Simulation summary

1. cubic ordered In0.25Al0.75P (P-43m, cubic), interstitial W, an ordered alloy: G0W0@r2SCAN + r2SCAN relaxation energies (remark: a lower state may be missing; spin-orbit coupling matters here, and is left out; less sure for a partly filled d or f shell; the host's gap may be too narrow; not converged with the cell's size; not checked against measurements) (0/+1) donor level above the valence band 1.43 eV
2. rhombohedral lanthanum aluminate (R-3c, rhombohedral), substitutional Nb impurity at the Al site: r2SCAN with HSE06 band edges (remark: less sure for a partly filled d or f shell; r2SCAN misplaces the host's 4f levels; the host's gap may be too narrow) (+1/+2) double donor level above the valence band 4.02 eV, (+1/+2) double donor level below the conduction band 1.30 eV, (0/+1) donor level above the valence band 4.51 eV, (0/+1) donor level below the conduction band 0.81 eV, (-1/0) acceptor level above the valence band 4.94 eV, (-1/0) acceptor level below the conduction band 0.38 eV
3. wurtzite cadmium selenide, substitutional Pt impurity at the Cd site: HSE (remark: spin-orbit coupling matters here, and is left out; less sure for a partly filled d or f shell) (0/+1) donor level above the valence band 0.55 eV, (0/+1) donor level below the conduction band 1.04 eV, (-1/0) acceptor level above the valence band 1.44 eV, (-1/0) acceptor level below the conduction band 0.14 eV
4. beta-gallium oxide, defect pair of a substitutional S impurity at the O site and a Ga vacancy, on the Ga site with 4 O neighbours at a mean 1.84 Å and the O site with 3 Ga neighbours at a mean 1.87 Å, net spin 0 μB at charge +3 and 1 μB at charge +2: HSE (remark: it has rearranged away from the named sites; the same atoms are lower as another defect; one charge is never the lowest (negative U)) (+2/+3) triple donor level above the valence band 3.37 eV, (+2/+3) triple donor level below the conduction band 0.83 eV
5. ordered Hf0.5Zr0.5O2 (Pc, monoclinic), defect pair of a substitutional N impurity at the O site and a substitutional N impurity at the O site, an ordered alloy, in its lowest form at each charge: r²SCAN (remark: the spin is unsure; its two charges lie on unlike sites or axes; not checked against measurements) (+2/+3) triple donor level above the valence band 1.25 eV, pressure coefficient of ε(+3/+2) − EV -25 meV/GPa, linear pressure coefficient of E_CBM − ε(+3/+2) 38 meV/GPa
6. monoclinic IGZO (InGaZnO4) (P2/m, monoclinic), defect pair of a substitutional Al impurity at the Zn site and a native O interstitial, with its cations ordered, net spin 1 μB at charge 0 and 0 μB at charge -1: r²SCAN (remark: one charge is never the lowest (negative U); this method missed its lab check) (-1/0) acceptor level above the valence band 0.98 eV, (-1/0) acceptor level below the conduction band 0.81 eV
7. luzonite Ga3AlAs4 (P-43m), interstitial O, an ordered alloy: DD-RSH-CAM (remark: a lower state may be missing; this method missed its lab check) (-2/0) transition level above the valence band 1.45 eV, (-2/0) transition level below the conduction band 0.44 eV
8. BN (F-43m), C on B's site next to C on B's site, in its lowest form at each charge: HSE (remark: the pair may not be bound; not checked against measurements) (+1/+2) double donor level above the valence band 4.00 eV, pressure coefficient of ε(+2/+1) − EV 12 meV/GPa, linear pressure coefficient of E_CBM − ε(+2/+1) -8 meV/GPa
9. diamond cubic Si (Fd-3m), S on Si's site next to Sb on Si's site, net spin 0 μB at charge +1 and 1 μB at charge 0: HSE (remark: it has rearranged away from the named sites; depends on the cell's size) (0/+1) donor level above the valence band 1.07 eV, (0/+1) donor level below the conduction band 0.07 eV
10. 4H-SiC (P63mc), Mg on Si's site next to a vacancy of Si, on the quasi-cubic site of Si and the quasi-cubic site of Si, net spin 0 μB at charge 0 and 1 μB at charge -1, in a metastable form at charge 0: HSE (remark: the same atoms are lower as another defect; may be a broken-symmetry spin state) (-1/0) acceptor level above the valence band 0.66 eV, (-1/0) acceptor level below the conduction band 2.48 eV
11. wurtzite AlN (P63mc), B on Al's site: r2SCAN with HSE06 band edges + a polaron self-interaction correction (remark: the host's gap may be too narrow) (0/+1) donor level above the valence band 0.86 eV, (0/+1) donor level below the conduction band 4.74 eV
12. monoclinic ordered In0.125Al0.875N (Cm, monoclinic), substitutional Ir impurity at the In site, an ordered alloy: HSE (remark: spin-orbit coupling matters here, and is left out; less sure for a partly filled d or f shell; the host's gap may be too narrow) (+1/+2) double donor level above the valence band 1.60 eV, (+1/+2) double donor level below the conduction band 2.94 eV, (0/+1) donor level above the valence band 2.31 eV, (0/+1) donor level below the conduction band 2.23 eV, (-1/0) acceptor level above the valence band 3.00 eV, (-1/0) acceptor level below the conduction band 1.54 eV
13. cubic La2O3 (Ia-3), P on La's site, on the 8a site with 6 O neighbours at a mean 2.45 Å: G0W0@r2SCAN + r2SCAN relaxation energies (remark: r2SCAN misplaces the host's 4f levels; the host's gap may be too narrow; not converged with the cell's size; not checked against measurements) (0/+2) transition level above the valence band 3.53 eV
14. stibnite antimony trisulfide (Pnma, orthorhombic), interstitial N: HSE (remark: a lower state may be missing; a charge may not be stable; this method missed its lab check) (+3/+4) transition level above the valence band 0.43 eV, (+3/+4) transition level below the conduction band 1.41 eV
15. cubic gallium phosphide, substitutional Pd impurity at the Ga site: HSE (remark: less sure for a partly filled d or f shell) (0/+1) donor level above the valence band 0.36 eV, (0/+1) donor level below the conduction band 1.90 eV, (-1/0) acceptor level above the valence band 0.64 eV, (-1/0) acceptor level below the conduction band 1.62 eV, (-2/-1) double acceptor level above the valence band 1.48 eV, (-2/-1) double acceptor level below the conduction band 0.78 eV
16. one Ag atom inserted into an a-C:H network containing 36% hydrogen, mean over cells' lowest sites: r2SCAN+rVV10 on r2SCAN geometries (remark: not checked against measurements; the glass is a bond-switching model; charge or spin leaves the guest in some cells; an electronic state is unsure) (0/+1) donor level above the valence band 1.02 eV, (-1/0) acceptor level above the valence band 2.02 eV
17. B-niobium pentoxide (C2/c, monoclinic), interstitial Ni: r2SCAN with HSE06 band edges (remark: a lower state may be missing; less sure for a partly filled d or f shell; a charge may not be stable; the host's gap is unsure) (+3/+4) transition level above the valence band 1.37 eV, (+3/+4) transition level below the conduction band 2.69 eV, (+2/+3) triple donor level above the valence band 1.52 eV, (+2/+3) triple donor level below the conduction band 2.54 eV, (+1/+2) double donor level above the valence band 3.58 eV, (+1/+2) double donor level below the conduction band 0.48 eV
18. α-gallium nitride, defect pair of a substitutional As impurity at the N site and a native N interstitial, net spin 1 μB at charge +2 and 0 μB at charge +1: DD-r2SCAN (remark: it has rearranged away from the named sites; one charge is never the lowest (negative U); the pair isn't bound at some charges) (+1/+2) double donor level above the valence band 1.36 eV, (+1/+2) double donor level below the conduction band 2.33 eV
19. an extra Sn atom in porous organosilicate glass (SiCOH) with two methyl groups to three Si, mean over cells' lowest sites: r2SCAN+rVV10 on r2SCAN geometries (remark: not checked against measurements; the glass is a bond-switching model) (+1/+2) double donor level above the valence band 1.67 eV, (0/+1) donor level above the valence band 2.91 eV
20. cubic ordered Mg0.75Cd0.25Te (P-43m, cubic), substitutional Zr impurity at the Mg site, an ordered alloy: HSE (remark: spin-orbit coupling matters here, and is left out; less sure for a partly filled d or f shell; the host's gap may be too narrow) (+1/+2) double donor level above the valence band 1.05 eV, (+1/+2) double donor level below the conduction band 1.70 eV, (0/+1) donor level above the valence band 1.94 eV, (0/+1) donor level below the conduction band 0.81 eV
21. Mn_Mo–H_ad complex in free-standing monolayer 2H-MoTe2: rev-vdW-DF2 (remark: the same atoms are lower as another defect; such values missed their lab check) (-2/-1) double acceptor level above the valence band 1.76 eV, (-2/-1) double acceptor level below the conduction band -0.65 eV, defect level ε(-1/-2) with respect to the vacuum level -3.32 eV
22. alpha-quartz SiO2 (P3221), Al on Si's site next to Al on Si's site, in its lowest form at each charge: HSE (remark: not checked against measurements) (0/+1) donor level above the valence band 0.20 eV, pressure coefficient of ε(+1/0) − EV 29 meV/GPa, linear pressure coefficient of E_CBM − ε(+1/0) 76 meV/GPa
23. cubic carbon (C) (Fd-3m, cubic), defect pair of substitutional Mg and substitutional Sn, in its lowest form at each charge: DD-r2SCAN (-1/0) acceptor level above the valence band 4.87 eV, pressure coefficient of ε(0/-1) − EV 10 meV/GPa, linear pressure coefficient of E_CBM − ε(0/-1) -4 meV/GPa
24. tetragonal ordered Ga0.5Al0.5Sb (P-4m2, tetragonal), substitutional Co impurity at the Al site, an ordered alloy: r2SCAN+rVV10 with HSE06 band edges (remark: spin-orbit coupling matters here, and is left out; less sure for a partly filled d or f shell; this method missed its lab check) (-1/0) acceptor level above the valence band 0.11 eV, (-1/0) acceptor level below the conduction band 0.99 eV
25. cubic aluminum antimonide (AlSb) (F-43m, cubic), substitutional K impurity at the Al site: HSE (remark: spin-orbit coupling matters here, and is left out) (-2/-1) double acceptor level above the valence band 0.96 eV, (-2/-1) double acceptor level below the conduction band 0.80 eV
26. MgZnO2 (Pmc21), Cr on Mg's site, an ordered alloy: r2SCAN with HSE06 band edges (remark: less sure for a partly filled d or f shell; a charge may not be stable; an unsure finite-size correction; the host's gap may be too narrow; this method missed its lab check) (+2/+3) triple donor level above the valence band 0.11 eV, (+2/+3) triple donor level below the conduction band 3.75 eV
27. cubic dysprosium oxide (Dy2O3) (Ia-3, cubic), substitutional Ru impurity at the Dy site, on the 8a site with 6 O neighbours at a mean 2.28 Å: r2SCAN with HSE06 band edges (remark: less sure for a partly filled d or f shell; the host's gap may be too narrow) (-3/-1) transition level above the valence band 5.14 eV, (-3/-1) transition level below the conduction band 0.31 eV
28. polar orthorhombic hafnium oxide (Pca21, orthorhombic), substitutional C impurity at the O site, on the O site with 4 Hf neighbours at a mean 2.18 Å, net spin 0 μB at charge +4 and 1 μB at charge +3, in a metastable form at charge +4: DD-r2SCAN (remark: it has rearranged away from the named sites) (+3/+4) transition level above the valence band 2.73 eV, (+3/+4) transition level below the conduction band 4.14 eV
29. W-site Cr in free-standing 2H-WTe2 single layer: HSE (remark: the defect holds the carrier little better than the perfect sheet does; such values missed their lab check) (-2/-1) double acceptor level above the valence band 1.81 eV, (-2/-1) double acceptor level below the conduction band -0.28 eV, defect level ε(-1/-2) with respect to the vacuum level -3.19 eV
30. cubic ordered ZnSe0.25S0.75 (P-43m, cubic), substitutional B impurity at the Zn site, an ordered alloy: HSE06 + a hydrogenic model with r2SCAN's band mass (remark: the host's gap may be too narrow; this method missed its lab check) (0/+1) donor level above the valence band 3.00 eV, (0/+1) donor level below the conduction band 0.03 eV
31. monoclinic tungsten trioxide (WO3) (P21/c, monoclinic), substitutional N impurity at the O site, on the 4e site with 2 W neighbours at a mean 1.97 Å: DD-RSH-CAM (remark: a charge may not be stable; the carriers may be the host's own; this method missed its lab check) (+5/+6) transition level above the valence band 1.03 eV, (+5/+6) transition level below the conduction band 2.83 eV
32. tetragonal ordered Mg0.5Zn0.5Se (P-4m2, tetragonal), substitutional Ir impurity at the Mg site, an ordered alloy: r2SCAN+rVV10 with HSE06 band edges (remark: spin-orbit coupling matters here, and is left out; less sure for a partly filled d or f shell; the host's gap may be too narrow) (+1/+2) double donor level above the valence band 0.53 eV, (+1/+2) double donor level below the conduction band 2.41 eV, (0/+1) donor level above the valence band 1.12 eV, (0/+1) donor level below the conduction band 1.82 eV, (-1/0) acceptor level above the valence band 2.50 eV, (-1/0) acceptor level below the conduction band 0.45 eV